DFT results

Au3Cu (Pm-3m), -1% biaxial strain in the (110) plane by DFT (PBEsol) → lowest optical phonon at the zone centre (negative if imaginary) 83.19 cm⁻¹
cesium zinc bismuth arsenide (CsZn4BiAs2) (P4/mmm, no. 123) by DFT-LDA → lowest optical phonon at the zone centre (negative if imaginary) -48.81 cm⁻¹
WO3 (P4/nmm) by HSE06 hybrid DFT → lowest optical phonon at the zone centre (negative if imaginary) -187.9 cm⁻¹
K2GeBr4 (C2/m, no. 12), lattice fixed to that of K2SnBr4 by HSE06 hybrid DFT → lowest optical phonon at the zone centre (negative if imaginary) -85.17 cm⁻¹
Pt3S2Se4 (P3m1) by r2SCAN+rVV10 → lowest optical phonon at the zone centre (negative if imaginary) 25.98 cm⁻¹
intermetallic CoPt3 (Pm-3m, no. 221), +1.2% [110]/[001] shear strain by HSE06 hybrid DFT → lowest optical phonon at the zone centre (negative if imaginary) 113.2 cm⁻¹
stibnite-type bismuth trisulfide, ε_[001] = -0.8%, uniaxial by rVV10 → lowest optical phonon at the zone centre (negative if imaginary) 16.24 cm⁻¹
intermetallic MgYAu2Hg2 (P-3m1, no. 164), lattice fixed to that of MgYAu2Zn2 by HSE06 hybrid DFT → lowest optical phonon at the zone centre (negative if imaginary) 38.14 cm⁻¹
BeCN2 (I-4m2, no. 119), ε_[001] = -1%, uniaxial by PET-OMat-S (machine-learned potential) → lowest optical phonon at the zone centre (negative if imaginary) 359.6 cm⁻¹
rubidium yttrium fluoride (RbYF4) (P4/mmm, no. 123) by r2SCAN meta-GGA → lowest optical phonon at the zone centre (negative if imaginary) 95.92 cm⁻¹, mean lattice thermal conductivity at 300 K 4.464 W/(m K), lattice thermal conductivity across the c axis at 300 K 5.207 W/(m K), lattice thermal conductivity along the c axis at 300 K 2.978 W/(m K), mean lattice thermal conductivity at 300 K with a single isotope of each element 4.471 W/(m K)
intermetallic Sc2RuNi (P4/mmm, no. 123) by AM05 → lowest optical phonon at the zone centre (negative if imaginary) 144.7 cm⁻¹
tantalum titanium aluminum boride (TaTi2AlB) (P4/mmm, no. 123) by PET-MAD-S 1.6 (machine-learned potential) → lowest optical phonon at the zone centre (negative if imaginary) 172.8 cm⁻¹
BaScLiSSe2 (Cmcm, no. 63) by r2SCAN meta-GGA → lowest optical phonon at the zone centre (negative if imaginary) 64.75 cm⁻¹, mean electronic relative permittivity 6.239, long-wavelength refractive index (mean over directions) 2.498
barium lutetium oxide (Ba3Lu4O9) (R3, no. 146), (10-10) biaxial strain, ε = -2.4% by DFT (PBEsol) → lowest optical phonon at the zone centre (negative if imaginary) 41.07 cm⁻¹, mean electronic relative permittivity 4.461, long-wavelength refractive index (mean over directions) 2.112
Zn3Te2Se (Immm, no. 71) by HSE06 hybrid DFT → lowest optical phonon at the zone centre (negative if imaginary) -80.38 cm⁻¹
Y3Ag2Al (P-3m1) by DFT (PBEsol) → lowest optical phonon at the zone centre (negative if imaginary) 55.30 cm⁻¹, resistivity from phonons at 300 K (in the basal plane) 47.40 μΩ cm, resistivity from phonons at 300 K (along c) 75.42 μΩ cm, electron-phonon coupling constant λ 0.277, electrons' mean free path at 300 K 5.161 nm
intermetallic PtZn2Cu (Cmmm, no. 65) by DFT (PBEsol) → lowest optical phonon at the zone centre (negative if imaginary) 81.81 cm⁻¹, electron-phonon coupling constant λ 0.297, electrons' mean free path at 300 K 15.82 nm
titanium iridium silicide (Ti2IrSi3) (P4/mmm, no. 123) by PET-OMat-S (machine-learned potential) → lowest optical phonon at the zone centre (negative if imaginary) 52.97 cm⁻¹
Ta2Ru (I4/mmm) by HSEsol → lowest optical phonon at the zone centre (negative if imaginary) 158.5 cm⁻¹
cadmium silver vanadium sulfide (CdAg2VS4) (I-4, no. 82) by r2SCAN meta-GGA → lowest optical phonon at the zone centre (negative if imaginary) 35.18 cm⁻¹
MoN2 (molybdenum dinitride) (P-6m2, no. 187) by DFT (PBEsol) → lowest optical phonon at the zone centre (negative if imaginary) 574.8 cm⁻¹, mean lattice thermal conductivity at 300 K 165.8 W/(m K), lattice thermal conductivity across the c axis at 300 K 152.3 W/(m K), lattice thermal conductivity along the c axis at 300 K 192.8 W/(m K), mean lattice thermal conductivity at 300 K with a single isotope of each element 230.1 W/(m K)
TlCdSbCl6 (P312, no. 149) by DFT (PBEsol) → lowest optical phonon at the zone centre (negative if imaginary) 24.82 cm⁻¹, mean electronic relative permittivity 3.870, long-wavelength refractive index (mean over directions) 1.967, birefringence (extraordinary less ordinary index) -0.087
α-Bi2O3 (P21/c), at 10 GPa by DFT (PBEsol) → lowest optical phonon at the zone centre (negative if imaginary) 43.32 cm⁻¹, mean electronic relative permittivity 7.501, long-wavelength refractive index (mean over directions) 2.739; vs experiment: Bi2O3 (monoclinic, P21/c) at ambient pressure: refractive index = 2.45 (at 589 nm, only one index listed)
KSr2AsO (P4/mmm, no. 123) by SevenNet-l3i5+D3(BJ) (machine-learned potential) → lowest optical phonon at the zone centre (negative if imaginary) 14.77 cm⁻¹